Task: estimate the ωB97M-V//ωB97X-D3(BJ) result for the gas-phase fragmentation of TiCl2Br⁺ to Cl⁺ and neutral TiClBr (remark: not checked against measurements; unsure, as CCSD(T) disagrees).
Answer: dissociation energy at 0 K 8.24 eV

Task: estimate the DFT-PBEsol result for iridium cluster (n = 3) on a bare TiC(100) substrate (lowest form found, unreacted with the surface) (remark: the same calculation in r2SCAN+rVV10 missed its lab check).
Answer: Eb = [n E_adatom/slab − E_cluster/slab − (n − 1) E_slab]/n 0.84 eV, detachment energy of one atom to an isolated adatom 1.46 eV, E_form per atom (vs. bulk metal) 1.59 eV and cluster binding energy per atom with respect to atoms in vacuum (> 0 if bound) 6.78 eV